Q: What does rev-vdW-DF2 give for Mg/wurtzite ZnO(10-10) (single adatom, bare surface) (remark: the same calculation in r2SCAN+rVV10 missed its lab check on metal adatoms; the adatom is metastable, as it's lower once it enters or rearranges the surface)?
A: The E_ads (vs. isolated atom, negative = bound) is -1.962 eV.

Q: What does PBEsol ΔSCF on r2SCAN+rVV10 geometries give for a C atom (bonded to H and 2 C; one of 4 alike) of intact adsorbed benzotriazole on structurally distorted (100)-oriented cubic TaN with a bare surface (surface coverage 0.65 nm⁻²) (remark: not checked against measurements; the thin slab distorts; the surface is metastable, as it has a lower form; the slab is probably too thin, so it may be 0.4 eV off)?
A: The core-level C 1s binding-energy shift (relative to C bonded to H and 2 C in gaseous benzotriazole, a mean over 4 such atoms, after adding the adsorbate-free surface's work function) is -2.32 eV.

Q: What does r2SCAN give for Bi on Ti's site in amorphous Ti42Si8N50 (mean over sites) (remark: not checked against measurements; a learned potential made the glass; some hops don't start from their lowest state; sites were chosen for an easy hop of the host's atom)?
A: The vacancy-mediated migration barrier into an adjacent Ti vacancy is 0.51 eV.

Q: What does r2SCAN+rVV10 give for the reaction P=O + HCl → P(Cl)-OH of one molecule with one P=O bond in P2O5-SiO2 glass with an atomic ratio Si:P of 8:1 (model composition Si32P4O74) (3 typical bonds, averaged) (remark: barely checked against measurements; the glass is a bond-switching model; probably about 0.2 eV too low, to judge by coupled cluster on molecules; many such bonds gave no path)?
A: The TS energy (relative to the isolated molecule and bare glass) is 1.21 eV and the reaction barrier measured from the molecule's most stable state beside the bond is 1.48 eV.

Task: estimate the r2SCAN+rVV10 result for a C atom (bonded to 3 H and C; C-C 1.50 Å; one of 2 alike) of intact adsorbed (3-aminopropyl)triethoxysilane on adsorbate-free Ru(0001) (surface coverage 0.63 nm⁻²).
Answer: C-H bond length (min) 1.09 Å, maximum C–H bond length 1.10 Å and z − z(top heavy atom of the adsorbate-free surface) 3.5 Å

Q: What does HISS + transition-state theory with a kT/h prefactor give for three-coordinated Si defect (2 × Si, 1 × O neighbors) near the interface of Si(001) with SiO2 (1.2 Å into the Si from interface 1, total charge +1, reaction: Si-H + H on an anion → bare Si + H2) (remark: one path at one site in one model; the reactants have a lower arrangement; the same calculation in HSE06 missed its lab check)?
A: The lg(kf/s⁻¹), ZPE-corrected, at 125 °C is 1.6 and the lg(kf/s⁻¹), ZPE-corrected, at 400 °C is 6.5.

Task: estimate the LAK on r2SCAN geometries result for an O atom (bonded to 2 In and 1 Ga; 3.52 Å from the defect) at an O vacancy holding two H (charge 0; as two H on metals; the missing O was bonded to 3 In; nearest metals In at 2.1 Å, In at 2.2 Å, In at 2.2 Å, In at 3.0 Å and In at 3.4 Å) in a-In–Ga–Zn–O with cation ratio In:Ga:Zn = 4:1:1 (remark: such values missed their lab check; a learned potential made the glass).
Answer: C_Q(¹⁷O) 3.70 MHz

Task: estimate the PBEsol result for gallium replacing niobium at the 71-degree mixed (1/2)⟨111⟩ dislocation in Nb (Im-3m) (b = 1/2⟨111⟩, line direction ⟨111⟩, slip plane (110), defect spacing of 8.5 Å along the line) (remark: the same calculation in r2SCAN missed its lab check in other metals).
Answer: defect–dislocation interaction energy, with attraction counted as positive 0.41 eV

Task: estimate the LDA result for ZnO, layered hexagonal, buckling suppressed by constraint, Be dopant on 8.33% of cation sites (εxx = εyy = +3% referred to the wurtzite phase's (0001) plane, one SQS realization, Zn44Be4O48) (remark: not checked against measurements).
Answer: relative energy (wurtzite film = 0) 142.8 meV per formula unit

Q: What does optB88-vdW//rev-vdW-DF2 give for the reaction RhCp(CO)2* → Rh(CO)2* + (Cp)* on Rh(111) precovered with 7.6 CO per nm² (1.57 nm² surface supercell) (remark: the same calculation in rev-vdW-DF2 missed its lab check on clean surfaces' barriers; DFT didn't follow the whole path; the clean surface's value is doubtful; it binds differently on the clean surface)?
A: The TS energy shift, covered minus clean surface, gas-referenced is 1.44 eV.

Task: estimate the r2SCAN result for layered hexagonal (held flat) Al0.67Sc0.33N with Zn on 4.17% of the cation sites and Hf on 4.17% of the cation sites (stress-free, one quasi-random Al28Sc16Hf2Zn2N48 cell) (remark: not checked against measurements).
Answer: lattice parameter a 3.457 Å and c 4.334 Å

Q: What does r2SCAN with HSE06 band edges give for platinum substituting for gallium (PtGa) in Ga7AlAs8 (F-43m) (ordered alloy, Wyckoff position 4a, coordinated by 4 As at an average distance of 2.46 Å) (remark: spin-orbit coupling matters here, and is left out; less sure for a partly filled d or f shell; a charge may not be stable)?
A: The (1−/2−) double acceptor level above the valence band is 1.27 eV and the (1−/2−) double acceptor level below the conduction band is 0.22 eV.

Q: What does r2SCAN give for P-doped CdTe (F-43m, 4.5×10²⁰ cm⁻³, 3.12% of Te sites substituted) (dopants: neutral and periodic, lattice: undoped r2SCAN+rVV10, site symmetry: -43m) (remark: not checked against measurements)?
A: The mean nearest-neighbour distance of phosphorus is 2.506 Å, the off-site displacement of the phosphorus atom is 0.00 Å and the mean undoped-host bond length at the substitution site is 2.822 Å.

Q: What does r2SCAN+rVV10//rev-vdW-DF2 give for N(CH3)2* dissociation into CH3NCH2* and H* on Si-terminated Mo3Si(110) with 11.8 preadsorbed O atoms per nm² (1.35 nm² surface supercell) (remark: the same calculation in rev-vdW-DF2 missed its lab check on clean surfaces' barriers; the surface itself rearranges; the layer has a lower arrangement that the search missed)?
A: The intrinsic activation energy of the surface step, from the adsorbed reactant is 1.03 eV.

Q: What does transition-state theory on RPBE//r2SCAN+rVV10 give for the etch step (*Ge)GeF3 → *GeF + GeF2(g) (GeF2 leaving; once the site has reacted with 2 HF) on H-Ge(110) surface with each top Ge atom singly terminated (1.36 nm² supercell) (remark: r2SCAN+rVV10 missed its lab check on barriers)?
A: The log₁₀ k at 25 °C (barrier crossing, k in s⁻¹) is 6.6, the log₁₀ k at 250 °C (barrier crossing, k in s⁻¹) is 9.5 and the log₁₀ k at 600 °C (barrier crossing, k in s⁻¹) is 11.1.

Task: estimate the HSE06 result for the complex formed by carbon substituting for phosphorus and antisite phosphorus on the indium sublattice (CP–PIn) in zincblende InP (F-43m) (charge 0, spin 1/2, about Cs symmetry, nucleus: C with 1 P at 1.79 Å and 3 In at 2.32 to 2.35 Å, part of the defect, 3.82 Å from the atom with the most spin).
Answer: carbon-13 contact hyperfine coupling 62.1 MHz, dipolar part of the ¹³C hyperfine interaction, (A∥ − A_iso)/2 4.86 MHz, Voronoi atomic spin population ρ 0.053 electrons, s-orbital spin population in the atom's PAW sphere 0.009 electrons and integrated p spin density inside the atomic PAW sphere 0.022 electrons

Task: estimate the TASK result for an O vacancy with added NH near the interface of Al2O3 on Al0.25Ga0.75N(0001) (Ga-face (0001) Al0.25Ga0.75N/a-Al2O3 interface 1, 0.8 Å into the Al2O3) (remark: one site in one model; one charge is only metastable; the glass itself may hold the carrier; the same calculation in HSE06 missed its lab check).
Answer: +2/+1 trap level above the Al0.25Ga0.75N valence band edge -0.08 eV, +2/0 trap level above the Al0.25Ga0.75N valence band edge -0.20 eV and +1/0 trap level above the Al0.25Ga0.75N valence band edge -0.32 eV

Task: estimate the LC-ωPBE-D3(BJ)/SMD//B3LYP-D4 result for the aqueous-phase hydrolysis of the Ti-O linkage by water in the Ti(OH)3-OTi(OH)3 cluster representing TiO2 (hydrolytic cleavage in neat water with 6 additional explicit waters) (remark: this method missed its lab check; the metal has fewer neighbors than in many solids, so may react far more easily than its film; the metal may hold too few waters; ωB97M-V's barriers on metals are below measured ones; forms with a further bridge, which can be much lower, were left out).
Answer: activation free energy at 25 °C (largest rise from the reactants or any earlier minimum) 27.7 kJ mol⁻¹ and log10 k (Eyring, per bond, k in s⁻¹, 25 °C, pure water) 7.9

Q: What does ωB97M-V/SMD//B3LYP-D4 give for the aqueous cleavage of the Ge-Ge bond of GeH2(GeH3)-GeH3 (a cluster model of germanium) by F⁻ (1 further explicit water, etchant at 1 mol/L, direct path with no adduct) (remark: this method missed its lab check; with so few waters the separated reactants lie too high, so the etchant seems too reactive)?
A: The electronic energy of the entrance-channel complex relative to the separated-reactant asymptote is -13.0 kJ mol⁻¹, the Eel(INT, bond broken, new group on the center) − Eel(separated reactants) is 61.3 kJ mol⁻¹, the ΔE(TS2) relative to separated reactants, Ge-O bond formation with H transfer is 95.8 kJ mol⁻¹ and the electronic energy of the post-reaction complex with respect to the separated reactants is 11.6 kJ mol⁻¹.

Q: What does RPBE//rev-vdW-DF2 give for Ir(hfac)(CO)2 adsorbed on Ir(111) precovered with 5.0 O per nm² (1.61 nm² cell, hfac: hexafluoroacetylacetonate) (remark: the same calculation in rev-vdW-DF2 missed its lab check on clean surfaces)?
A: The adsorption energy E_ads (negative = bound) is -0.18 eV and the E_ads − E_ads(clean surface), positive if weaker is -0.11 eV.

Q: What does r2SCAN+rVV10 give for the etch step *OH + *OH → *O + H2O(g) (H2O forming from OH and a neighbouring OH; once the site has reacted with 2 HF) on adsorbate-free β-Ga2O3(010) (1.37 nm² supercell) (remark: the surface is metastable, as it has a lower form)?
A: The computed electronic band gap of the thin slab model at the end of the step, including surface states, with any evolved gas removed is 1.82 eV.

Task: estimate the r2SCAN result for an O atom (bonded to 1 In and 2 Zn; 1.89 Å from the defect) at an O vacancy holding two H (charge +2; as one H on metal and a hydroxyl; the missing O was bonded to 2 In, 1 Ga and 1 Zn; nearest metals In at 2.2 Å, Zn at 2.2 Å, In at 2.3 Å, Ga at 2.3 Å and In at 3.4 Å) in a-In–Ga–Zn–O with cation ratio In:Ga:Zn = 5:1:3 (remark: such values missed their lab check; a learned potential made the glass).
Answer: C_Q(¹⁷O) 4.45 MHz and ηQ 0.82

Q: What does PBE0-D3(BJ)//ωB97X-D3(BJ) give for the product complex of the gas-phase ligand exchange Ru(CH3)Cp(CO)2 + AlCl3 → RuCpCl(CO)2 + Al(CH3)Cl2 (2S+1 = 1) (remark: not checked against measurements)?
A: The enthalpy relative to the separated reactants at 298 K is -69.1 kJ mol⁻¹.

Q: What does RPBE//r2SCAN+rVV10 give for the ligand transfer F* + Ga(NMe2)3 → NMe2* + GaF(NMe2)2, which hands NMe2 to a top In atom (originally bonded to 6 F) on InF3(01-12) (surface unit cell of 1.17 nm²) (remark: not checked against measurements)?
A: The E_ads before reaction (negative = bound) is -1.01 eV, the reaction energy before product desorption, relative to the separated reactants is -0.37 eV and the reaction energy from the separated reactants to the separated products, in the surface's lowest form found is -0.10 eV.